When Ga-site Ca in wurtzite GaN (charge q = +1, electron spin 1, symmetry ≈ Cs) is calculated with PBEsol on HSE06 geometries, the net spin on all the Ca atoms is 0.06 electrons, the net spin on all the Ga atoms is 0.00 electrons and the net spin on all the N atoms is 1.94 electrons.
We ran rev-vdW-DF2 on an ordered monolayer of the thiol C12H26S (R-SH → RS* + H*, R = dodecyl, H* on a surface anion) on adsorbate-free RuO2(110) (1-molecule cell, 2.55 molecules/nm²) (remark: this kind of calculation missed its lab check; r2SCAN+rVV10's magnetism here may be an artefact; such changes were mostly too negative; without spin, though the layer may be magnetic) and found that its change in work function on coating is -0.85 eV.